First-principles data

With HSEsol, we obtain for trigonal RbAu₃Se₂ (space group No. 164) a net magnetic moment μ of 0.0 Bohr magnetons per atom.
Calculations on CsTaTe3 (space group P63/mmc) with r2SCAN+rVV10 yield a net magnetic moment μ of 0.0 Bohr magnetons per atom.
With DFT-r2SCAN, we obtain for orthorhombic MgCuGa (space group No. 74) a net magnetic moment μ of 0.0 Bohr magnetons per atom.
Calculations on triclinic Na₉Sr₃Ni₃MoF₂₄ (space group No. 1) with DFT-r2SCAN (remark: the magnetic order is undecided) yield a net magnetic moment μ of 0.2 Bohr magnetons per atom.